DFT results

Formula	Symmetry	System	Functional	Remark	Result
monoclinic Co₂Ag₃Cu	P2/m	-	DFT (LDA)	-	net magnetization 0.5 Bohr magnetons per atom
cubic yttrium hexaboride	Pm3̄m	-	WC	-	mean atomic volume 10 Å3/atom
MgBr2	-	sheet	DFT (LDA)	-	electron affinity (EA) 3.1 eV
orthorhombic W₄Ni₃	Fmm2	-	DFT (PBE)	-	N(E) within ~0.2 eV of E_F 0.842 states/eV per atom
trigonal CoAg₂Al	P3m1	magnetic moments reversed on every other (101̄0) plane	DFT (PBE)	-	mean atomic volume 15 Å3/atom
trigonal Ag₂AuSn	P3m1	-	RPBE	-	mean atomic volume 21 Å3/atom
tetragonal IrNiAs	P4/nmm	-	DFT (LDA)	doubtful	N(E) within ~0.2 eV of E_F 0.141 states/eV per atom
tetragonal SrCaSn₂O₆	I4̄2m	-	MACE-MPA-0 (machine-learned potential)	without LO-TO splitting	maximum zone-center phonon frequency (no LO-TO splitting) 726 1/cm
hexagonal AgAl₃	P6̄m2	-	PET-MAD-S 1.6 (machine-learned potential)	without LO-TO splitting	maximum zone-center phonon frequency (no LO-TO splitting) 319 1/cm
rhombohedral Cs₂Tl₂I₃Cl₃	R3m	(0001) plane strained biaxially by +1%, remaining dimensions unchanged	DFT (PBEsol)	-	mean nearest-neighbour (NN) spacing 2.998 Å; minimum first-shell distance around I 2.942 Å; maximum distance from I to its first-shell neighbors 3.323 Å
tetragonal Mg₂SnPI₃	P4/mmm	-	LDA (VWN)	-	N(E) within ~0.2 eV of E_F 0.144 states/eV per atom
monoclinic AuSb₄	C2/c	-	PET-OMAD-S (machine-learned potential)	without LO-TO splitting	maximum zone-center phonon frequency (no LO-TO splitting) 141 1/cm